| Formula | Case | Method | Remark | Result |
|---|---|---|---|---|
| Br in an interfacial interstitial site of the Ge-on-Si(110) heterostructure | at a coverage of 1.59 × 10¹⁴ atoms cm⁻² | r²SCAN | another sort of site lies lower | segregation energy (from the interior of Si) -0.25 eV; segregation energy (from the interior of Ge) -0.01 eV; partition energy (inside Ge less inside Si) -0.23 eV |
| O impurity on the As site at the Pt(001)/GaAs(001) interface | at a coverage of 0.78 × 10¹⁴ atoms cm⁻² | r²SCAN | the reference site may not be converged; an idealized interface; this method failed its lab check on Si and Ge | segregation energy (from the interior of GaAs) -1.76 eV |